| Crystal | Symmetry | Case | Functional | Result |
|---|---|---|---|---|
| YScO4 | Cm, No. 8 | at 6 GPa | HSE | softest optical mode frequency at q = 0 (negative if unstable) 173.6 1/cm |
| Ti4Zn | I4/mmm, No. 139 | - | r²SCAN | softest optical mode frequency at q = 0 (negative if unstable) 123.5 1/cm |
| titanium disulphide | Pbca, No. 61 | - | PET-MAD-S 1.6 (machine-learned potential) | softest optical mode frequency at q = 0 (negative if unstable) 88.57 1/cm |
| LuSc3O6 | R3, No. 146 | in the LaSc3O6 lattice | GGA-PBEsol | softest optical mode frequency at q = 0 (negative if unstable) 146.2 1/cm; mean high-frequency relative permittivity 4.718; zero-frequency electronic refractive index (directional average) 2.172; Δn (n_e − n_o) -0.087 |